Crystal, Space group, System, Theory, Remark, Result
Cs2TiSnW2O8(AsO4)2, "P1, no. 1", temperature: 300, HSE, -, "average lattice thermal conductivity without isotope scattering at 300 K from the Boltzmann transport equation using HSE06 0.68 W/mK; relative weight of the four-phonon channel in the scattering of phonons that carry heat, from HSE06-based Boltzmann transport at 300 K 33.2 %; phonon MFP at 50% of cumulative κL at 300 K from the HSE06 Boltzmann transport equation 3.4 nm; 300 K lattice thermal conductivity (LTC) along a from the Peierls–Boltzmann equation using HSE06 0.87 W/mK; c-axis lattice thermal conductivity at 300 K from the Boltzmann transport equation with HSE06 0.29 W/mK"
BeB2CN4, "P-6, no. 174", -, HSE06+D3, -, average lattice thermal conductivity without isotope scattering at 300 K from the Boltzmann transport equation using HSE06 126.89 W/mK
ZnGe8S, Imm2, temperature: 300, HSE, -, "average lattice thermal conductivity without isotope scattering at 300 K from the Boltzmann transport equation using HSE06 18.30 W/mK; relative weight of the four-phonon channel in the scattering of phonons that carry heat, from HSE06-based Boltzmann transport at 300 K 8.5 %; phonon MFP at 50% of cumulative κL at 300 K from the HSE06 Boltzmann transport equation 193.5 nm; relative increase in HSE06 κph at T = 300 K with all elements monoisotopic 6.3 %"
LuCu6Ta7O22, "C2, no. 5", temperature: 300, HSE, -, "average lattice thermal conductivity without isotope scattering at 300 K from the Boltzmann transport equation using HSE06 1.65 W/mK; relative weight of the four-phonon channel in the scattering of phonons that carry heat, from HSE06-based Boltzmann transport at 300 K 12.0 %; phonon MFP at 50% of cumulative κL at 300 K from the HSE06 Boltzmann transport equation 18.5 nm"
Lu3Cu6ScIn2O12, "C2/m, no. 12", "temperature: 300, grain: 50", HSE, -, "average lattice thermal conductivity without isotope scattering at 300 K from the Boltzmann transport equation using HSE06 14.35 W/mK; relative weight of the four-phonon channel in the scattering of phonons that carry heat, from HSE06-based Boltzmann transport at 300 K 9.1 %; phonon MFP at 50% of cumulative κL at 300 K from the HSE06 Boltzmann transport equation 181.2 nm; fraction of bulk lattice thermal conductivity retained at a grain size of 50 nm at 300 K (HSE06) 31 %"
RuOsIr4Zn2Ga4Ge4, "Pnn2, no. 34", temperature: 300, HSE, k-mesh untested, average lattice thermal conductivity without isotope scattering at 300 K from the Boltzmann transport equation using HSE06 1.67 W/mK
delafossite YCuO2, "R-3m, no. 166", temperature: 300, HSE, -, "average lattice thermal conductivity without isotope scattering at 300 K from the Boltzmann transport equation using HSE06 27.87 W/mK; relative weight of the four-phonon channel in the scattering of phonons that carry heat, from HSE06-based Boltzmann transport at 300 K 9.9 %; phonon MFP at 50% of cumulative κL at 300 K from the HSE06 Boltzmann transport equation 196.6 nm"
ScAsO3, "R-3, no. 148", temperature: 300, HSE06+D3, -, "average lattice thermal conductivity without isotope scattering at 300 K from the Boltzmann transport equation using HSE06 15.70 W/mK; relative weight of the four-phonon channel in the scattering of phonons that carry heat, from HSE06-based Boltzmann transport at 300 K 3.4 %; phonon MFP at 50% of cumulative κL at 300 K from the HSE06 Boltzmann transport equation 71.3 nm"
DyCu4In3O8, "R-3m, no. 166", "temperature: 300, grain: 50", HSE, -, "average lattice thermal conductivity without isotope scattering at 300 K from the Boltzmann transport equation using HSE06 16.07 W/mK; relative weight of the four-phonon channel in the scattering of phonons that carry heat, from HSE06-based Boltzmann transport at 300 K 8.0 %; phonon MFP at 50% of cumulative κL at 300 K from the HSE06 Boltzmann transport equation 115.8 nm; fraction of bulk lattice thermal conductivity retained at a grain size of 50 nm at 300 K (HSE06) 39 %"
FeAlBP3O12, "P6_3, no. 173", temperature: 300, HSE, without scattering by spins, average lattice thermal conductivity without isotope scattering at 300 K from the Boltzmann transport equation using HSE06 5.21 W/mK